[DFT (PBEsol)] Ba2TiO4 (space group P21/c), Lu substituting for Ba (8-fold site), 1 in 8: ΔE_sub = 0.52 eV
[HSE06 hybrid DFT] Y2HfPt3Si4 (space group P-4m2), Au_Pt defect (8-fold site), 1 out of 9: ΔE_sub = 1.34 eV
[HSE06 hybrid DFT] stannite Cu2ZnSiTe4, Ti_Zn defect, 1 out of 5 (remark: doubtful: it includes the strain energy of another functional's geometry): ΔE_sub = -0.05 eV
[r2SCAN meta-GGA] rock-salt hafnium nitride (space group Fm-3m), Re_Hf defect, 1 out of 16: ΔE_sub = 4.85 eV
[DFT (PBEsol)] Hf3Zr3C4N2 (space group P-3m1), O_N defect, 1 out of 6: ΔE_sub = -1.71 eV
[MACE-MPA-0 (machine-learned potential)] B11 TiAu, W_Au defect, 1 out of 16: ΔE_sub = 2.01 eV
[PET-OMAD-S (machine-learned potential)] Li2CuAs (space group P-3m1), Na_Li defect, 1 out of 36: ΔE_sub = 0.76 eV
[PET-OMat-S (machine-learned potential)] Fe4GaAl3 (space group Pmmm), Co substituting for Fe (next to 8 Al), 1 in 16: ΔE_sub = -0.61 eV
[r2SCAN meta-GGA] Ti3Ta3V2C4 (space group P3m1), Hf_Ta defect (site 2 of 3), 1 out of 12 (remark: doubtful): ΔE_sub = -0.13 eV
[r2SCAN meta-GGA] Cu2ZnSiS4 (copper zinc silicon sulfide) (space group Pc), Ge_Si defect, 1 out of 4: ΔE_sub = 0.96 eV
[r2SCAN meta-GGA] Y6RhTe2 (space group P31m), Cl_Te defect, 1 out of 6: ΔE_sub = 0.90 eV
[HSE06 hybrid DFT] RhAuSn2 (space group P-3m1), Ru_Rh defect, 1 out of 9 (remark: doubtful: it includes the strain energy of another functional's geometry): ΔE_sub = 1.15 eV
[HSE06 hybrid DFT] TaNbW2Se8 (space group P3m1), In_W defect (site 2 of 2), 1 out of 8 (remark: doubtful: it includes the strain energy of another functional's geometry): ΔE_sub = 4.16 eV
[r2SCAN+D3(BJ)-ATM] BiO2 (bismuth dioxide) (space group Pnna), Ge_Bi defect (site 1 of 2), 1 out of 16: ΔE_sub = 0.89 eV
[vdW-DF] chalcopyrite CdSnAs2 (space group I-42d), Rh substituting for Sn, 1 in 8 (remark: doubtful: it includes the strain energy of another functional's geometry): ΔE_sub = 0.99 eV
[DFT (PBEsol)] HfS2Cl2, I_Cl defect in a sheet, 1 out of 12: ΔE_sub = 1.00 eV